First-principles data

r²SCAN+SOC predicts that C20H14O2S2 (C2/c) has a r2SCAN gap with the coupling of 2.38 eV.
r²SCAN+SOC predicts that trigonal KYCdBr6 (P-31c, No. 163) has a r2SCAN gap with the coupling of 3.93 eV.
r²SCAN+SOC predicts that monoclinic CaSe2O6 (P21/c, No. 14) has a r2SCAN gap with the coupling of 3.97 eV.
r²SCAN+SOC predicts that orthorhombic BaAu2GeSe4 (I222, No. 23) has a r2SCAN gap with the coupling of 0.61 eV.
r²SCAN+SOC gives trigonal NaTlTiF6 (P312, No. 149) a r2SCAN gap with the coupling of 3.91 eV.
r²SCAN+SOC gives triclinic C17H19N (P-1, No. 2) a r2SCAN gap with the coupling of 3.77 eV.
r²SCAN+SOC predicts that triclinic C14H14IN3O2 (P-1, No. 2) has a r2SCAN gap with the coupling of 3.45 eV.
r²SCAN+SOC gives half-Heusler HfCoSb (F-43m) a r2SCAN gap with the coupling of 1.27 eV.
r²SCAN+SOC gives trigonal Li2CeCl6 (P-31c, No. 163) a r2SCAN gap with the coupling of 1.79 eV.
r²SCAN+SOC predicts that cubic Na8SnSb4 (Fd-3m, No. 227) has a r2SCAN gap with the coupling of 0.37 eV.
r²SCAN+SOC gives monoclinic AgSc(SeO4)2 (C2/m, No. 12) a r2SCAN gap with the coupling of 2.53 eV.
r²SCAN+SOC predicts that Ba3Sr3Mo2N8 (P212121) has a r2SCAN gap with the coupling of 2.48 eV.